1. CdZn3Se2Te2 in R3m, +1.5% uniaxial strain along [11-20]: PET-OMat-S (machine-learned potential) average volume per atom 28 Å³/atom
2. AlInGaBSb4 in Pm: PET-MAD-S 1.6 (machine-learned potential) G_Hill 32.27 GPa, aggregate Young's modulus Y (VRH) 81.06 GPa, ω_max(Γ) of the simulation cell 501.1 cm⁻¹, ν (Hill average) 0.256, Vickers hardness predicted by an empirical model 4.873 GPa, longitudinal wave speed cL in a polycrystal 4.271 km/s
3. Ta5Mo in C2/m: HSE06 (remark: without LO-TO splitting) highest phonon wavenumber at q = 0 (without LO–TO splitting) 220 cm⁻¹
4. TaRhNi in P63/mmc: PBEsol (remark: without LO-TO splitting) highest phonon wavenumber at q = 0 (without LO–TO splitting) 274 cm⁻¹
5. Fe5Ni3 in R32: PBEsol calculated E_gap 0.0 eV
6. LaCuS2 in P3m1, at 3 GPa: WC calculated direct gap Eg,dir 1.822 eV
7. MgNi2Ga in P4/mmm: PBEsol E_f -0.3 eV atom⁻¹
8. L10 VPt, +2% biaxial strain in the (001) plane, other dimensions held: LDA density of states N(E) averaged over approximately EF ± 0.2 eV 0.830 states/eV per atom, Fermi-surface average of vF 3.911 10⁵ m/s
9. Na3LuO3 in Pm-3m: PBEsol average volume per atom 14 Å³/atom
10. RbPbSbBr6 in P312: HSE06 E_f -1.1 eV atom⁻¹
11. Ti4SiO in P2/m: r2SCAN (remark: without LO-TO splitting) highest phonon wavenumber at q = 0 (without LO–TO splitting) 624 cm⁻¹
12. K4BeAs2 in R-3m: r2SCAN (remark: without LO-TO splitting) highest phonon wavenumber at q = 0 (without LO–TO splitting) 791 cm⁻¹
13. SrGaScS4 in P4/nbm, on the lattice of SrGaAlS4: r²SCAN0 calculated E_gap 5.1 eV
14. RbSnSb in R3m: r2SCAN average volume per atom 39 Å³/atom
15. Ga4AlBP6 in P3m1: r2SCAN E_f -0.4 eV atom⁻¹
16. MnFeS2 in P-4m2: LDA total magnetic moment per atom 0.2 μB per atom